Calculated properties

CaHgBr2 in R-3m, (11-20) surface, 8.3 Å film / LDA / electron affinity: 3.0 eV
CaY2Au2CuIn3 in Cm, Li incorporated on the Au sublattice, 1/6 substitution / SOGGA11 (remark: doubtful: it includes the strain energy of another functional's geometry) / energy of substitution: 1.2 eV
intermetallic MgSn5 in P-62m, (10-10) slab, t_film = 19.7 Å / HSE06 / electron work function: 4.1 eV
CdZn2SeTe2 in I-4m2 / PBEsol / formation energy: -0.4 eV atom⁻¹
intermetallic Sr2Ag2Ga in C2/c / PET-MAD-S 1.6 (machine-learned potential) / frequency of the lowest Γ-point optical mode (negative values denote imaginary frequencies): 57.18 cm⁻¹
MnSb2 (manganese antimonide) in Pa-3, (001) slab, t_film = 6.5 Å / r2SCAN (remark: doubtful) / electron work function: 4.8 eV
Sc3SiTe2 in C2/m / r2SCAN / length of lattice vector a: 7.026 Å / unit-cell edge length b: 12.16 Å / length of lattice vector c: 7.117 Å / D_calc: 4.836 g/cm³ / nearest-neighbor distance averaged over all atoms: 2.771 Å / β (conventional cell): 109.2 °
Cd6ZnS2Se5 in R3m, neutral Cd vacancy defect (site 1 of 6), 42-site supercell, all Δμ = 0 relative to the elemental phases / SevenNet-0 (machine-learned potential) / energy of formation: 2.7 eV
intermetallic Ti2PtNi2, (100) slab, about 10 Å thick, orientation given in the ordered crystal's axes, with palladium in place of the outermost nickel / PBEsol / electron work function: 4.0 eV
Li3NpO4 (lithium neptunium oxide) in Fmmm, Ag incorporated on the Li sublattice (site 1 of 3), 1/12 substitution / HISS (remark: doubtful) / calculated max. energy gap near E_F: 4.014 eV
YCuP, (11-20) film, about 8 Å thick (on the ordered crystal's own axes), with Au for the outermost Cu / HISS / DOS within ~0.2 eV of E_F: 0.320 states/eV per atom
CrRh in P4/mmm, (110) surface, 7.4 Å film / PBEsol (remark: doubtful) / electron work function: 4.7 eV
ordered GaAs0.75Sb0.25 in I-42m, neutral Ga vacancy defect, 40-site supercell, all Δμ = 0 relative to the elemental phases / r2SCAN / energy of formation: 3.2 eV
NbPo2H in R3m, isolated sheet, layer count 3 / rVV10 / electron affinity: 3.9 eV
intermetallic Sr2PtAl in R3m, (11-20) slab, t_film = 4.3 Å / optB88-vdW / calculated energy band gap: 0.0 eV
SrSiO3 in P-1, Lu incorporated on the Sr sublattice (site 3 of 3), 1/6 substitution / SevenNet-l3i5 (machine-learned potential) / energy of substitution: 0.8 eV
intermetallic ScIrGa in Pnma / PBEsol / Debye temperature from elastic constants: 245.3 K
ordered W0.5Mo0.5S0.5Te1.5 in Cm, I incorporated on the Te sublattice (site 1 of 3), 1/12 substitution / HSE06 (remark: doubtful) / calculated max. energy gap near E_F: 0.605 eV
ordered AlAs0.4P0.4Sb0.2 in Imm2 / LDA (remark: doubtful: it includes the strain energy of another functional's geometry) / formation energy: -0.4 eV atom⁻¹
LaScP2 (lanthanum scandium phosphide) in R-3m, (11-20) slab, t_film = 11.9 Å / PBEsol / nearest-neighbor distance averaged over all atoms: 2.670 Å / film thickness (nucleus to nucleus): 10.03 Å / closest atom–atom distance: 2.527 Å
TiSiC2 in P-4m2, neutral Ti-on-Si antisite, 32-atom cell, from the pure elements / PBEsol / energy of formation: 0.5 eV
intermetallic ScPtPdZn in I-4m2, (100) slab, t_film = 8.2 Å / PET-OMAD-S (machine-learned potential) / γ_surf: 1.6 J/m²
BiSb5SeTe8 in P1, neutral Te vacancy defect (site 3 of 8), cell size N_atoms = 30 / r²SCAN+D3(BJ) / average displacement of first-nearest-neighbor atoms away from the defect site: -0.140 Å / largest atomic shift in the host crystal: 0.760 Å
intermetallic CoAg3Cu2 in P3m1, (11-20) slab, t_film = 6.8 Å / r2SCAN / nearest-neighbor distance averaged over all atoms: 2.534 Å / film thickness (nucleus to nucleus): 5.783 Å / closest atom–atom distance: 2.256 Å